DFT results

- ZB AlN containing 16.7% magnesium and 16.7% germanium (cation basis), stress-free, one quasi-random Al32Mg8Ge8N48 cell: r2SCAN+rVV10 effective coordination of N atoms 3.8, average bond length of N 1.904 angstrom
- rocksalt-structured GaN with 16.7% of its cation sites taken by Be and 16.7% by Zr, stress-free, one quasi-random Ga32Be8Zr8N48 cell: r2SCAN+rVV10 effective coordination of N atoms 4.1, average bond length of N 1.988 angstrom